DFT-PBEsol predicts that Zn4Mg2Se3Te3 (P3m1) (lattice parameters set to Cd2Zn4Se3Te3 values) has a calculated smallest direct gap of 0.561 eV.
WC gives MgCd4SSe4 (Imm2) a calculated smallest direct gap of 0.727 eV.
WC gives CdZn3STe3 (R3m) a calculated smallest direct gap of 0.717 eV.
DFT (r2SCAN) predicts that AgYTe2 (P212121) has a calculated smallest direct gap of 0.965 eV.